Simulation summary

compound; symmetry; case; method; remark; result; experiment
WMoO6; R3m; -; DFT-HSE06; -; calculated energy gap 3.34 eV; -
HgMgS2; P3m1, trigonal; pressure: 2 GPa; DFT-r2SCAN; -; volume per atom 23.6 Å3/atom; -
RhBaSO6; P312, trigonal; -; DFT-PBEsol; -; formation enthalpy -1.51 eV per atom; -
MnCoAl2; P4/mmm; -; RPA@PBEsol; doubtful: it includes the strain energy of another functional's geometry; formation enthalpy -0.34 eV per atom; -
Co7Pt; Fm-3m; -; DFT (LDA); -; "near-Fermi-level density of states (DOS, window half-width ≈ 0.2 eV) 1.257 states/eV per atom; near-EF spin polarization -63.97 %; largest local magnetic moment (spin contribution) 1.737 Bohr magnetons"; -
Zn2Hg2PbSe5; R3m, rhombohedral; -; r²SCAN+rVV10; -; formation enthalpy -0.45 eV per atom; -
WO2; Fm-3m, cubic; -; r²SCAN+D3(BJ); -; "theoretical density 12.13 g cm⁻³; mean nearest-neighbour (NN) spacing 2.125 Å; lattice parameter a 4.908 Å; shortest W nearest-neighbor distance 2.125 Å"; WO2 (P21/c): density = 10.8 g/cm³
Cr7V; I4/mmm, tetragonal; -; DFT-HSE06; -; volume per atom 11.3 Å3/atom; -
Ni3SrO4; Cmmm, orthorhombic; -; WC; -; total magnetic moment per atom 0.26 μB per atom; -
Sn3O4; P21/c; -; DFT-HSE06; -; calculated min. direct gap 2.760 eV; -
IrSiP; Pmn21, orthorhombic; -0.75% isotropic strain within the (010) plane; DFT-PBEsol; -; calculated energy gap 0.00 eV; -
PuGe3; Pm-3m, cubic; -; DFT-PBEsol; not the ground state; volume per atom 18.4 Å3/atom; -
NiCoAu5Fe3; Pm, monoclinic; lattice fixed to that of Fe3Pt5CoNi; TM; -; total magnetic moment per atom 1.11 μB per atom; -
Fe2Sr3O4Cl2; I4/mmm, tetragonal; -; DFT-PBEsol; -; "polycrystalline shear wave velocity 3.004 km s⁻¹; θD from the mean sound velocity 397.5 K"; -
U2O2Cl5; Cmmm, orthorhombic; -; LDA+U; -; total magnetic moment per atom 0.33 μB per atom; -
InAuPd; I4mm, tetragonal; -; DFT-HSE06; -; calculated energy gap 0.00 eV; -
YHI2; P63/mmc; -; HSE06+D3(BJ); doubtful: it includes the strain energy of another functional's geometry; formation enthalpy -1.66 eV per atom; -
FeB2; P6/mmm, hexagonal; -; WC; -; "near-Fermi-level density of states (DOS, window half-width ≈ 0.4 eV) 0.707 states/eV per atom; near-EF spin polarization -46.78 %; largest local magnetic moment (spin contribution) 0.634 Bohr magnetons; magnetocrystalline anisotropy per atom (positive favours an easy axis over an easy plane) 0.014 meV atom⁻¹; volumetric magnetocrystalline anisotropy Kmc (positive for easy axis, negative for easy plane) 0.318 MJ/m³; element-resolved orbital moment for the most magnetic element 0.028 Bohr magnetons"; -
InMnTiC; P63mc, hexagonal; -; DFT-PBEsol; -; lowest zone-center optical phonon frequency (negative if imaginary) 66.62 cm⁻¹; -
VTi3Se3Te5; P3m1, trigonal; -; DFT-HSE06; -; total magnetic moment per atom 0.08 μB per atom; -
LiSeAsS; Cm; -; DFT-HSE06; -; "onset of the high-absorption region (α ≥ 10/μm) 0.975 eV; spectral reflectance at 589 nm 41.12 %; real part of the complex refractive index at 589 nm 3.443; optical constant k at λ = 589 nm 1.911; real part of the complex refractive index at 193 nm 2.410; optical constant k at λ = 193 nm 1.459"; -
Zn2Hg2CdS5; R3m, rhombohedral; -; MACE-MPA-0+D3(BJ) (machine-learned potential); -; "G_VRH 17.26 GPa; E_Hill 47.43 GPa; elastic tensor component C11 82.98 GPa; elastic tensor component C12 48.61 GPa; elastic tensor component C13 47.43 GPa; elastic tensor component C33 115.7 GPa"; -
VCuTe2; P21/m; -; DFT-r2SCAN; -; "theoretical density 6.661 g cm⁻³; mean nearest-neighbour (NN) spacing 2.618 Å; lattice parameter a 6.804 Å; b 4.039 Å; length of lattice vector c 7.078 Å; lattice angle β of the conventional cell 108.6 degrees"; -
Ga2B5N6P; R3m, rhombohedral; -; DFT-PBEsol; -; near-Fermi-level density of states (DOS, window half-width ≈ 0.4 eV) 0.049 states/eV per atom; -